Computed values

* zinc-blende Si$_{0.5}$Ge$_{0.5}$, complex of a Si vacancy and an interstitial H atom (V$_{\mathrm{Si}}$–H$_{\mathrm{i}}$), an ordered alloy, net spin 2 μB at charge -1 and 1 μB at charge -2: HSE06 (remark: the spin is unsure) (-/2-) double acceptor level above the valence band 0.86 eV, (-/2-) double acceptor level below the conduction band 0.24 eV
* aqueous cleavage of the Si-H bond in SiH$_{2}$(NH$_{2}$)-H (cluster model of H-rich nitride or polysilazane) by OH⁻, 3 further explicit waters, etchant at 1 mol/L, associative path: DLPNO-CCSD(T)/CBS//B3LYP-D4 plus ωB97M-V/SMD solvation (remark: this method missed its lab check) ΔG(separated reactants → reactant complex) at 25 °C 31.4 kJ mol⁻¹, first transition-state free energy referenced to the reactants at infinite separation (silicon–oxygen bond formation, 25 °C) 48.5 kJ mol⁻¹, Gibbs free energy of the first intermediate (adduct) relative to the separated reactants at 25 °C 22.6 kJ mol⁻¹, ΔG of TS2 vs. separated reactants (H transfer, 25 °C) 42.2 kJ mol⁻¹, ΔG(separated reactants → adduct Int2) at 25 °C 12.7 kJ mol⁻¹, Gibbs free energy of TS3 (Si-O bond formation) relative to the separated reactants at 25 °C 47.8 kJ mol⁻¹
* dangling bond on an As atom bonded to two Ga and one As, near the interface of Al$_{2}$O$_{3}$ deposited on the As-terminated GaAs(001) surface, 1.6 Å into the GaAs from interface 2, the lower As-terminated (001) face of GaAs against Al2O3, total charge 0, reaction: As-H → H in one of that atom's back bonds: r²SCAN (remark: one path at one site in one model; the bonds that change differ from those named; the reactants have a lower arrangement; not checked against measurements) forward energy barrier 0.49 eV, reaction energy -0.62 eV
* reaction Ir(EtCp)(cod)* → Ir(EtCp)* + cod* on Ir(211) precovered with 7.7 CO per nm², 1.82 nm² cell, cod: 1,5-cyclooctadiene: harmonic transition-state theory on r2SCAN+rVV10//rev-vdW-DF2 (remark: the same calculation in rev-vdW-DF2 missed its lab check on clean surfaces' barriers; the path may rise further; only an estimate, as no saddle converged; may be too fast, as any rise to the separated fragments isn't counted) log10(k$_{1}$/s⁻¹), forward step, T = 200 °C -24.6, log10(k$_{1}$/s⁻¹), forward step, T = 300 °C -17.9, log10(k$_{1}$/s⁻¹), forward step, T = 400 °C -13.2, log10(reaction probability per collision from the gas) at 300 °C, site blocking by the layer ignored -16.9
* monoclinic ZrO$_{2}$, complex of O-site Cl and Zr-site Sr (ClO–SrZr), charge -2, spin 1/2, on the O site with 3 Zr at a mean 2.09 Å, about C1 symmetry, nucleus: Zr with 6 O at 2.03 to 2.30 Å and 1 Cl at 2.49 Å, with the most spin: HSE06 (remark: hardly checked against measurements for such a metal; much of the isotropic part may be the PAW potential's error; the isotropic part is numerically unsure by about 3 MHz; the orbital term is left out, and may be large; the isotropic part lacks core polarization) smallest-magnitude principal value of the ⁹¹Zr hyperfine tensor 36.9 MHz, ⁹¹Zr hyperfine interaction tensor eigenvalue of second-largest magnitude 55.6 MHz, ⁹¹Zr hyperfine interaction tensor eigenvalue of greatest magnitude 76.4 MHz
* the gas-phase ligand exchange Ga(C2H5)2F + Zn(C2H5)2 → Ga(C2H5)3 + Zn(C2H5)F: ωB97X-D3(BJ) 298 K reaction entropy at 1 bar -10.0 J/(mol K), ZPE correction to ΔH$_{rxn}$ -0.4 kJ mol⁻¹
* otherwise H-terminated Ge(110), band of the Ge-H stretch of GeH bonded to three Ge (one mode per cell) beside the reacting site before the step AsH3(g) → AsH2* + H* (at two bonded surface atoms (bare Ge and bare Ge)), 1.4 nm² cell: r2SCAN+rVV10 ω$_{harm}$ 2020 cm^-1, 0→1 transition wavenumber (Morse oscillator estimate) 1939 cm^-1, harmonic frequency of the deuterated isotopologue (D replacing H) 1438 cm^-1
* (100)-oriented Si (2×1 reconstruction, starting termination of one H per dimer atom, subsequent HCl uptake of 1.7 nm⁻²), recoil ejection of H from the surface, kick along the outward normal to the H atom, which has 1 H-Si bond to the surface and lies 0.56 Å below the highest atom, 1.18 nm² cell at 0 K, one trajectory after a recoil of 3.701 eV: r2SCAN molecular dynamics E$_{⊥}$(H) at t = 2.14 fs 2.59 eV, E$_{⊥}$(H) at t = 4.95 fs 1.17 eV, E$_{⊥}$(H) at t = 9.2 fs 0.50 eV, E$_{⊥}$(H) at t = 15.3 fs 0.24 eV
* associated product pair Cu(acac)Cl + SiCl$_{3}$OC(CH$_{3}$)(CHC(CH$_{3}$)(O)) of the gas-phase ligand exchange between Cu(acac)2 and SiCl$_{4}$, doublet; acac: acetylacetonate: PW6B95-D3(BJ)//ωB97X-D3(BJ) (remark: not checked against measurements) ΔH(298 K) relative to separated reactants -26.6 kJ mol⁻¹
* the transition state for diffusion of H into the Al-terminated γ-TiAl(110) surface, indices of the four-atom cell, 1.5 H atoms/nm², between its most stable site up to 2.15 Å deep and that 2.15 to 5 Å deep: rev-vdW-DF2 lower transverse-mode frequency of hydrogen in the rigid-lattice approximation 1490 cm^-1, H vib. freq. (fixed host, higher of 2 modes ⊥ to path) 1833 cm^-1
* Ta substituting for one Si atom 5.1 Å below the Si-terminated (021) surface of TiSi$_{2}$ in the C49 structure, axes a < c < b: rev-vdW-DF2 (remark: the real surface would probably be partly covered by its own adatoms) Ta height above the topmost atoms of the clean surface -4.95 Å, Ta displacement from the ideal lattice site 0.14 Å, closest tantalum–silicon contact distance 2.59 Å, closest tantalum–titanium contact distance 2.69 Å, Bader charge on Ta 0.47 e, largest atomic displacement in the host lattice 0.20 Å
* pristine InAs(110), surface In atom (bonded to 3 As, and to O of the adsorbate; 0.3 Å below the adsorbate-free surface's top heavy atom) beside the adsorbed product of the step MeOH → OMe* + H* (MeOH dissociates at a bond to H), coverage 0.64 per nm²: r2SCAN ΔSCF on r2SCAN+rVV10 geometries (remark: its lab check passed, but had no case like this; the product may have lower forms) In 3d5/2 binding energy shift relative to the substrate peak -0.25 eV, In 3d5/2 BE shift from the substrate line (initial-state part only) -0.59 eV, final-state (screening) contribution to the In 3d5/2 binding energy shift from the substrate line 0.34 eV
* the reaction Ru(PhEt)(chd)* → Ru(PhEt)* + chd* on Ru(10-15) precovered with 5.9 CO per nm², 1.69 nm² cell, PhEt: ethylbenzene, chd: 1,3-cyclohexadiene: r2SCAN+rVV10//rev-vdW-DF2 (remark: the same calculation in rev-vdW-DF2 missed its lab check on clean surfaces' barriers; a bond is so stretched that an adsorbate may be little more than its pieces; an adsorbate's ring lies on the surface, and has nearly left its metal; the barrier may be far too high, as the path may not begin at the reactant's lowest pose; the barrier may be far too high, as the top wasn't joined to the reactant; no saddle, as the path falls straight to the products) maximum energy along the proposed reaction path, relative to the adsorbed reactant 0.90 eV
* amorphous indium-zinc oxide (1:2 In:Zn), O atom (bonded to 3 In and 1 Zn at 2.06 to 2.20 Å), defect-free, quenched sample 7: HSE06 on r2SCAN geometries (remark: such values missed their lab check; a learned potential made the glass) NQCC C_Q for ¹⁷O -0.95 MHz
* a-InGaZnO (In:Ga:Zn = 1:4:1), O atom (bonded to 3 In and 1 Ga; 3.10 Å from the defect) at an O vacancy holding two H (charge 0; as two H on metals; the missing O was bonded to 1 In, 1 Ga and 2 Zn; nearest metals Zn at 1.9 Å, Zn at 2.0 Å, In at 2.2 Å, Ga at 2.3 Å and Ga at 3.6 Å): r²SCAN (remark: not checked against measurements; a learned potential made the glass; includes a lasting rearrangement of the glass; with the core hole its sign may differ) O 1s binding energy shift in the initial-state approximation, relative to the O mean in the pristine film 0.06 eV, initial-state O 1s core-level binding energy shift relative to the same atom in the defect-free structure 0.12 eV
* RhCl₃ + Al(N(CH₃)₂)3 → Rh(N(CH₃)₂)Cl₂ + Al(N(CH₃)₂)2Cl (ligand exchange, gas phase): collision theory for hard spheres 5 Å across (remark: not checked against measurements; no saddle was found, and the real rate may be far lower; needs a change of spin, so may be far slower; the pair may be trapped as a complex) upper bound on log10(k$_{∞}$/cm³ molecule⁻¹ s⁻¹) on the triplet surface at 100 °C -9.6, upper bound on log10(k$_{∞}$/cm³ molecule⁻¹ s⁻¹) on the triplet surface at 200 °C -9.6, upper bound on log10(k$_{∞}$/cm³ molecule⁻¹ s⁻¹) on the triplet surface at 300 °C -9.5, upper bound on log10(k$_{∞}$/cm³ molecule⁻¹ s⁻¹) on the triplet surface at 400 °C -9.5
* RhAl (space group Pm-3m), randomly placed Si atoms on Al sites, 2.8 per 100 lattice sites, or 6% of the Al sites: PBEsol r.m.s. atomic displacement √⟨u²⟩ relative to the lattice sites 0.03 Å, ε$_{max}$, largest principal strain against the volume-matched perfect crystal, in any cell, ±2 pp 0.2 %
* Nb in place of one Si atom 5.1 Å below the Si/Ti-terminated Ti5Si3(0001) surface: RPBE on rescaled rev-vdW-DF2 geometries (remark: the same calculation in rev-vdW-DF2 missed its lab check on pure metals) reaction energy ΔE for host + Nb(s) → Nb-substituted host + Si(s) 3.28 eV
* F⁻-induced Si–N bond scission in SiF$_{3}$-N(SiH$_{3}$)$_{2}$ (a cluster representing silicon nitride) in water, 6 further explicit waters, etchant at 1 mol/L, associative path: r2SCAN-D4/SMD//B3LYP-D4 (remark: this method missed its lab check) relative Gibbs energy of TS4 (Si-N bond breaking, 25 °C, separated reactants set to zero) -35.4 kJ mol⁻¹, free energy of the product complex with respect to the isolated reactants at 25 °C -64.1 kJ mol⁻¹
* Ag substituting for Cu at the Σ5 (310)[001] symmetric tilt grain boundary in θ-CuAl$_{2}$, one solute atom per 0.91 nm²: PBEsol (remark: not checked against measurements) Rice-Wang change in work of separation per solute atom, solute at its most stable site on either fracture surface (negative if embrittling) -0.56 eV
* amorphous gallium-zinc oxide (1:5 Ga:Zn), O atom (bonded to 4 Zn; 2.93 Å from the defect) at an O vacancy (charge +2; the missing O was bonded to 4 Zn; nearest metals Zn at 2.1 Å, Zn at 2.6 Å, Zn at 2.7 Å, Zn at 2.8 Å and Zn at 3.4 Å): r²SCAN (remark: such values missed their lab check; a learned potential made the glass) NQCC C_Q for ¹⁷O -2.39 MHz, EFG tensor asymmetry 0.89
* a-InGaZnO (In:Ga:Zn = 10:1:1), O atom (bonded to 3 In and 1 Ga; 3.47 Å from the defect) at interstitial H (charge -1; as H on metal; nearest metals In at 1.7 Å, Zn at 2.2 Å, Ga at 3.0 Å, In at 3.1 Å and In at 3.5 Å): r²SCAN (remark: such values missed their lab check; a learned potential made the glass; usually not the lowest form at this charge; includes a lasting rearrangement of the glass) NQCC C_Q for ¹⁷O -1.93 MHz, EFG tensor asymmetry 0.81
* amorphous gallium-zinc oxide (1:1 Ga:Zn), Zn atom (bonded to 4 O; 3.70 Å from the defect) at interstitial H (charge -1; as H on metal; nearest metals Zn at 1.6 Å, Zn at 2.0 Å, Zn at 3.2 Å, Ga at 3.2 Å and Zn at 3.5 Å): HSE06 on r2SCAN geometries (remark: such values missed their lab check; a learned potential made the glass; usually not the lowest form at this charge) nuclear quadrupole coupling constant C_Q of ⁶⁷Zn 19.8 MHz
* Al1 N1, complex of Al-site Be and Al-site Ti (BeAl–TiAl), charge -1, spin 1/2, about Cs symmetry, nucleus: Al with 4 N at 1.85 to 1.92 Å, 3.07 Å from the atom with the most spin, mean of 2 alike: DD-PBE0 on HSE06 geometries ²⁷Al quadrupolar coupling constant 3.78 MHz, spin-up minus spin-down electron count in the atom's Voronoi cell 0.003 electrons